{"compound": "monoclinic (P21/c) Hf0.5Zr0.5O2 with Y on 6.25% of the cation sites and compensating vacancies on 1.56% of the O sites", "system": "clamped to the polar phase's (001) plane at -2% biaxial strain, in its own lowest orientation, one quasi-random Hf15Zr15Y2O63 cell", "method": "r²SCAN+rVV10", "average AIM (Bader) charge of Y [e]": 2.23, "average AIM (Bader) charge of Hf [e]": 2.71, "average AIM (Bader) charge of Zr [e]": 2.67, "average AIM (Bader) charge of O [e]": -1.35}
{"compound": "tetragonal (P42/nmc) Hf0.5Zr0.5O2 with Y on 6.25% of the cation sites, Ge on 3.12% of the cation sites and compensating vacancies on 1.56% of the O sites", "system": "stress-free, one quasi-random Zr15Hf14Y2GeO63 cell", "method": "r²SCAN+rVV10", "average AIM (Bader) charge of Y [e]": 2.27, "average AIM (Bader) charge of Hf [e]": 2.74, "average AIM (Bader) charge of Zr [e]": 2.69, "average AIM (Bader) charge of Ge [e]": 2.50, "average AIM (Bader) charge of O [e]": -1.36}
{"compound": "antipolar ZrO2 (orthorhombic, Pbca, No. 61) with site occupancies of 3.12% Y (cation) and 1.56% F (anion)", "system": "zero stress, one Zr31YO63F special quasirandom structure (SQS)", "method": "r²SCAN+rVV10", "average AIM (Bader) charge of Y [e]": 2.26, "average AIM (Bader) charge of Zr [e]": 2.69, "average AIM (Bader) charge of O [e]": -1.35, "average AIM (Bader) charge of F [e]": -0.82}
{"compound": "(Y, Ti)-codoped HfO2 in the antipolar Pbca structure (6.25% and 3.12% cation substitution, respectively, with compensating vacancies at 1.56% of O sites)", "system": "zero stress, one Hf29Y2TiO63 special quasirandom structure (SQS)", "method": "r²SCAN+rVV10", "average AIM (Bader) charge of Y [e]": 2.25, "average AIM (Bader) charge of Hf [e]": 2.73, "average AIM (Bader) charge of Ti [e]": 2.35, "average AIM (Bader) charge of O [e]": -1.36}
{"compound": "monoclinic (P21/c) HfO2 with Y on 12.5% of the cation sites and Nb on 12.5% of the cation sites", "system": "stress-free, one quasi-random Hf24Y4Nb4O64 cell", "method": "r²SCAN+rVV10", "average AIM (Bader) charge of Y [e]": 2.23, "average AIM (Bader) charge of Hf [e]": 2.72, "average AIM (Bader) charge of Nb [e]": 2.88, "average AIM (Bader) charge of O [e]": -1.34}
{"compound": "ZrO2 (polar orthorhombic Pca2₁) doped with Y on 6.25% of the cation sublattice and charge-balanced by vacancies on 1.56% of O sites", "system": "zero stress, one Zr30Y2O63 special quasirandom structure (SQS)", "method": "r²SCAN+rVV10", "average AIM (Bader) charge of Y [e]": 2.24, "average AIM (Bader) charge of Zr [e]": 2.69, "average AIM (Bader) charge of O [e]": -1.35}
{"compound": "non-polar orthorhombic (Pbcn) Hf0.5Zr0.5O2 with Y on 12.5% of the cation sites and Ta on 12.5% of the cation sites", "system": "stress-free, one quasi-random Hf12Zr12Y4Ta4O64 cell", "method": "r²SCAN+rVV10", "average AIM (Bader) charge of Y [e]": 2.26, "average AIM (Bader) charge of Hf [e]": 2.73, "average AIM (Bader) charge of Zr [e]": 2.70, "average AIM (Bader) charge of Ta [e]": 3.04, "average AIM (Bader) charge of O [e]": -1.35}
{"compound": "antipolar orthorhombic (Pbca) HfO2 with Y on 3.12% of the cation sites and Ta on 3.12% of the cation sites", "system": "stress-free, one quasi-random Hf30YTaO64 cell", "method": "r²SCAN+rVV10", "average AIM (Bader) charge of Y [e]": 2.25, "average AIM (Bader) charge of Hf [e]": 2.73, "average AIM (Bader) charge of Ta [e]": 3.04, "average AIM (Bader) charge of O [e]": -1.36}
{"compound": "monoclinic (P21/c) Hf0.5Zr0.5O2 with Y on 6.25% of cation sites and F on 3.12% of anion sites", "system": "zero stress, one Hf15Zr15Y2O62F2 special quasirandom structure (SQS)", "method": "r²SCAN+rVV10", "average AIM (Bader) charge of Y [e]": 2.25, "average AIM (Bader) charge of Hf [e]": 2.72, "average AIM (Bader) charge of Zr [e]": 2.69, "average AIM (Bader) charge of O [e]": -1.35, "average AIM (Bader) charge of F [e]": -0.81}
{"compound": "Y-Nb co-doped m-ZrO2 (P21/c), 6.25 cat% Y and 6.25 cat% Nb", "system": "-2% biaxial strain relative to the polar phase's (001) plane, lowest-energy orientation for this phase, one Zr28Y2Nb2O64 SQS cell", "method": "r²SCAN+rVV10", "average AIM (Bader) charge of Y [e]": 2.23, "average AIM (Bader) charge of Zr [e]": 2.68, "average AIM (Bader) charge of Nb [e]": 2.88, "average AIM (Bader) charge of O [e]": -1.33}
{"compound": "tetragonal ZrO2:Y,V (P42/nmc, 9.38% Y and 9.38% V relative to all cations)", "system": "zero stress, one Zr26Y3V3O64 special quasirandom structure (SQS)", "method": "r²SCAN+rVV10", "average AIM (Bader) charge of Y [e]": 2.26, "average AIM (Bader) charge of Zr [e]": 2.69, "average AIM (Bader) charge of V [e]": 2.32, "average AIM (Bader) charge of O [e]": -1.31}
{"compound": "tetragonal Hf0.5Zr0.5O2 (P42/nmc) whose cation sites are 12.5% Y and 6.25% Ce and whose O sites are 3.12% vacant for charge compensation", "system": "zero stress, one Hf13Zr13Y4Ce2O62 special quasirandom structure (SQS)", "method": "r²SCAN+rVV10", "remark": "the tetragonal cell is distorted, and is tetragonal only on average; nearer to cubic than to tetragonal", "average AIM (Bader) charge of Y [e]": 2.26, "average AIM (Bader) charge of Hf [e]": 2.72, "average AIM (Bader) charge of Zr [e]": 2.69, "average AIM (Bader) charge of Ce [e]": 2.39, "average AIM (Bader) charge of O [e]": -1.36}
{"compound": "tetragonal P42/nmc ZrO2 with Y substituting 6.25% of the cation sites and charge-compensating vacancies on 1.56% of the O sites", "system": "+1% biaxial strain relative to the polar phase's (111) plane, lowest-energy orientation for this phase, one Zr30Y2O63 SQS cell", "method": "r²SCAN+rVV10", "average AIM (Bader) charge of Y [e]": 2.26, "average AIM (Bader) charge of Zr [e]": 2.69, "average AIM (Bader) charge of O [e]": -1.35}
{"compound": "Y-Ta co-doped m-HfO2 (P21/c), 6.25 cat% Y and 6.25 cat% Ta", "system": "zero stress, one Hf28Y2Ta2O64 special quasirandom structure (SQS)", "method": "r²SCAN+rVV10", "average AIM (Bader) charge of Y [e]": 2.24, "average AIM (Bader) charge of Hf [e]": 2.72, "average AIM (Bader) charge of Ta [e]": 3.04, "average AIM (Bader) charge of O [e]": -1.36}
{"compound": "antipolar orthorhombic (Pbca) HfO2 with Y on 6.25% of the cation sites, Sc on 6.25% of the cation sites and compensating vacancies on 3.12% of the O sites", "system": "stress-free, one quasi-random Hf28Y2Sc2O62 cell", "method": "r²SCAN+rVV10", "average AIM (Bader) charge of Y [e]": 2.26, "average AIM (Bader) charge of Hf [e]": 2.72, "average AIM (Bader) charge of Sc [e]": 2.13, "average AIM (Bader) charge of O [e]": -1.37}
{"compound": "monoclinic (P21/c) ZrO2 with Y on 12.5% of the cation sites and compensating vacancies on 3.12% of the O sites, with the dopants filling adjacent cation planes in turn, normal to the polar phase's a axis", "system": "supercell of Zr28Y4O62, σ_ij = 0 for all components", "method": "r²SCAN+rVV10", "average AIM (Bader) charge of Y [e]": 2.23, "average AIM (Bader) charge of Zr [e]": 2.68, "average AIM (Bader) charge of O [e]": -1.35}